Computed values

Crystal & System & Method & Remark & Hf 4f7/2 core-level shift with respect to Hf bound to 4 Cl atoms in gaseous HfCl4 [eV] & Initial-state component of the Hf 4f7/2 binding energy shift with respect to Hf coordinated by 4 Cl atoms in gaseous HfCl4 [eV] & Final-state relaxation contribution to the Hf 4f7/2 chemical shift from hafnium bonded to 4 chlorine atoms in the free HfCl4 molecule [eV] \\
\hline
amorphous Al2O3 with 7.2 F per nm² & Hf atom (in Cl3Hf; bonded to 3 Cl, and to 2 F and O of the surface) of reacted HfCl4 (split into Cl3Hf (on F and O) and Cl (on Al)), coverage 0.90 per nm² & r2SCAN ΔSCF on r2SCAN+rVV10 geometries & not checked against measurements; one small patch, and a learned potential made the glass; the surface is metastable, as it has a lower form; other products may be lower; less sure for a transition metal in a compound & -0.28 & 0.49 & -0.77 \\